Task: estimate the PBE result for the (001) face of B20 rhodium silicide (9.4 Å thick film).
Answer: average distance from each atom to its closest neighbor 2.449 Å, separation of the film's two opposite outermost atomic planes 7.746 Å and minimum nearest-neighbour distance 2.427 Å

Task: estimate the r2SCAN result for the (100) face of thorium digermanide in Cmmm, no. 65 (6.0 Å thick film).
Answer: average distance from each atom to its closest neighbor 2.758 Å, separation of the film's two opposite outermost atomic planes 4.190 Å and minimum nearest-neighbour distance 2.484 Å

Q: What does PBE give for the (001) face of PdNiSi2 in P21/m, no. 11 (11.9 Å thick film)?
A: The average distance from each atom to its closest neighbor is 2.330 Å, the separation of the film's two opposite outermost atomic planes is 10.65 Å and the minimum nearest-neighbour distance is 2.288 Å.

Task: estimate the PBE result for the (010) face of Zr2CoP in P21/m, no. 11 (5.5 Å thick film).
Answer: average distance from each atom to its closest neighbor 2.430 Å, separation of the film's two opposite outermost atomic planes 3.728 Å and minimum nearest-neighbour distance 2.238 Å

Q: What does rev-vdW-DF2 give for an isolated sheet of tin telluride in R-3m, no. 166 (3 layers thick)?
A: The average distance from each atom to its closest neighbor is 2.959 Å, the vertical distance between the top and bottom atoms is 22.05 Å and the avg. interlayer spacing is 8.334 Å.

Q: What does PBEsol give for the (010) face of orthorhombic TiNiSi (3.6 Å thick film)?
A: The average distance from each atom to its closest neighbor is 2.328 Å, the separation of the film's two opposite outermost atomic planes is 2.186 Å and the minimum nearest-neighbour distance is 2.320 Å.

Q: What does PBEsol give for the (010) surface of HfSiO4 in Cmmm (13.0 Å film)?
A: The average distance from each atom to its closest neighbor is 1.855 Å, the separation of the film's two opposite outermost atomic planes is 12.37 Å and the minimum nearest-neighbour distance is 1.747 Å.

Q: What does PBEsol give for the (11-20) surface of Ti2C in R-3m (7.6 Å film)?
A: The average distance from each atom to its closest neighbor is 2.049 Å, the separation of the film's two opposite outermost atomic planes is 6.067 Å and the minimum nearest-neighbour distance is 2.006 Å.

Task: estimate the PBEsol result for the (10-10) face of wurtzite indium phosphide in P63mc, no. 186 (10.8 Å thick film).
Answer: average distance from each atom to its closest neighbor 2.504 Å, separation of the film's two opposite outermost atomic planes 8.929 Å and minimum nearest-neighbour distance 2.444 Å

Task: estimate the PBEsol result for the (110) surface of PtCdPb in F-43m (6.9 Å film).
Answer: average distance from each atom to its closest neighbor 2.764 Å, separation of the film's two opposite outermost atomic planes 4.872 Å and minimum nearest-neighbour distance 2.703 Å

Q: What does r2SCAN+D3(BJ) give for an isolated sheet of SnSSe in P63mc, no. 186 (2 layers thick)?
A: The average distance from each atom to its closest neighbor is 2.627 Å, the vertical distance between the top and bottom atoms is 9.130 Å and the avg. interlayer spacing is 6.091 Å.

Task: estimate the PBEsol result for a sheet of NbSnPtSe6.
Answer: average distance from each atom to its closest neighbor 2.550 Å, vertical distance between the top and bottom atoms 3.379 Å, a 3.633 Å, unit-cell parameter b 18.55 Å and average distance between Se and its 3 nearest neighbours 2.612 Å

Task: estimate the PBE+D3(BJ) result for an isolated sheet of TiSnS2Se2 in Pm, no. 6 (thickness 1 layer).
Answer: average distance from each atom to its closest neighbor 2.506 Å, vertical distance between the top and bottom atoms 3.146 Å, a 3.532 Å and unit-cell parameter b 6.414 Å

Q: What does r2SCAN give for the (001) surface of Cu2S in P43212 (7.8 Å film)?
A: The average distance from each atom to its closest neighbor is 2.214 Å, the separation of the film's two opposite outermost atomic planes is 6.489 Å and the minimum nearest-neighbour distance is 2.115 Å.

Task: estimate the PBE+D3(BJ) result for a sheet of ZrSnSe4 in C2/m (1 layer).
Answer: average distance from each atom to its closest neighbor 2.703 Å, vertical distance between the top and bottom atoms 3.230 Å, a 3.728 Å and unit-cell parameter b 6.716 Å

Task: estimate the LDA result for the (100) face of tetragonal strontium titanate (5.4 Å thick film).
Answer: average distance from each atom to its closest neighbor 1.938 Å, separation of the film's two opposite outermost atomic planes 4.588 Å and minimum nearest-neighbour distance 1.755 Å

Q: What does PBEsol give for the (001) face of cubic vanadium carbide (16.5 Å thick film)?
A: The average distance from each atom to its closest neighbor is 2.022 Å, the separation of the film's two opposite outermost atomic planes is 14.56 Å and the minimum nearest-neighbour distance is 1.923 Å.

Q: What does PBE give for the (100) face of Sc2Ni2Sn in P4/mbm, no. 127 (3.6 Å thick film)?
A: The average distance from each atom to its closest neighbor is 2.520 Å, the separation of the film's two opposite outermost atomic planes is 2.180 Å and the minimum nearest-neighbour distance is 2.493 Å.

Q: What does PBEsol give for the (10-10) face of CuBi in P63/mmc, no. 194 (15.0 Å thick film)?
A: The average distance from each atom to its closest neighbor is 2.635 Å, the separation of the film's two opposite outermost atomic planes is 13.62 Å and the minimum nearest-neighbour distance is 2.486 Å.

Task: estimate the PBEsol result for the (100) surface of PdNi in C2/m (4.3 Å film).
Answer: average distance from each atom to its closest neighbor 2.484 Å, separation of the film's two opposite outermost atomic planes 2.263 Å and minimum nearest-neighbour distance 2.402 Å

Q: What does r2SCAN give for the (11-20) face of RuIr in R-3m, no. 166 (8.1 Å thick film)?
A: The average distance from each atom to its closest neighbor is 2.579 Å, the separation of the film's two opposite outermost atomic planes is 6.519 Å and the minimum nearest-neighbour distance is 2.556 Å.

Q: What does PBEsol give for the (010) face of RhIrO4 in Cmmm, no. 65 (12.7 Å thick film)?
A: The average distance from each atom to its closest neighbor is 1.947 Å, the separation of the film's two opposite outermost atomic planes is 12.02 Å and the minimum nearest-neighbour distance is 1.933 Å.

Task: estimate the r2SCAN result for the (110) face of chalcopyrite silver gallium sulfide in I-42d, no. 122 (6.1 Å thick film).
Answer: average distance from each atom to its closest neighbor 2.283 Å, separation of the film's two opposite outermost atomic planes 4.862 Å and minimum nearest-neighbour distance 2.160 Å

Q: What does PBE give for the (001) face of CoCu2 in I4/mmm, no. 139 (5.6 Å thick film)?
A: The average distance from each atom to its closest neighbor is 2.493 Å, the separation of the film's two opposite outermost atomic planes is 3.614 Å and the minimum nearest-neighbour distance is 2.493 Å.